Simulation summary

Q: What does HSE06+D3(BJ) give for Zr3Se5Te [R3] (-1.5% biaxial strain in the (0001) plane)?
A: The calculated lowest direct band-gap energy E_dir is 1.452 eV.

Task: estimate the HSE06 result for LuTaSe4 [P2/c].
Answer: calculated lowest direct band-gap energy E_dir 1.227 eV and hole effective mass (harmonic mean over directions) 0.324 mₑ

Task: estimate the r2SCAN0 result for CsLuO2 [R-3m].
Answer: calculated lowest direct band-gap energy E_dir 5.134 eV

Task: estimate the HSE06+D3(BJ) result for C9H7As3 [P-1].
Answer: calculated lowest direct band-gap energy E_dir 1.350 eV

Task: estimate the r²SCAN result for NaC [I41/acd].
Answer: calculated lowest direct band-gap energy E_dir 3.813 eV

Q: What does HSE06 give for AuRhGeS4 [Imma]?
A: The calculated lowest direct band-gap energy E_dir is 1.442 eV.

Q: What does EV93 give for CdSnSi2O6 [R-3] (on the lattice of MgSnSi2O6)?
A: The calculated lowest direct band-gap energy E_dir is 1.570 eV.

Task: estimate the LDA result for SrBa2Te3 [P-3m1] (lattice fixed to that of SrPb2Te3).
Answer: calculated lowest direct band-gap energy E_dir 1.601 eV

Task: estimate the HSE06 result for Ba3SSe2 [P-3m1] (+1% biaxial strain in the (11-20) plane).
Answer: calculated lowest direct band-gap energy E_dir 3.099 eV, total energy per atom referenced to zero strain 1.542 meV per atom and mean in-plane stress (negative in compression) 0.736 GPa

Q: What does HSE06 give for Li3CuCl4 [R3m]?
A: The calculated lowest direct band-gap energy E_dir is 3.649 eV.

Q: What does CAM-B3LYP give for Mo15Sn2Se19 [R-3c] (under biaxial strain of -3% in the (0001) plane, other dimensions fixed)?
A: The calculated lowest direct band-gap energy E_dir is 2.393 eV, the total energy per atom referenced to zero strain is 14.17 meV per atom and the mean in-plane stress (negative in compression) is -3.571 GPa.

Q: What does HSE06 give for tristrontium tungstate (Sr3WO6) [C2/m] (ε_biax = +1% in the (010) plane)?
A: The calculated lowest direct band-gap energy E_dir is 4.620 eV, the hole effective mass (harmonic mean over directions) is 2.330 mₑ, the total energy per atom referenced to zero strain is 1.792 meV per atom and the mean in-plane stress (negative in compression) is 2.083 GPa.

Task: estimate the sX-LDA result for MgGeZnSe3 [P3m1] (lattice fixed to that of MgSnZnSe3).
Answer: calculated lowest direct band-gap energy E_dir 1.446 eV

Task: estimate the GLLB-SC result for HgGaCl4 [P-1] (P = 4 GPa).
Answer: calculated lowest direct band-gap energy E_dir 4.283 eV

Task: estimate the HSE06+D3 result for C8H20Cu2I2N4S4 [P-1] (under biaxial strain of +1.5% in the (010) plane, other dimensions fixed).
Answer: calculated lowest direct band-gap energy E_dir 3.309 eV

Task: estimate the HSE06+D3(BJ) result for HfSn2S6 [P-31m].
Answer: calculated lowest direct band-gap energy E_dir 1.758 eV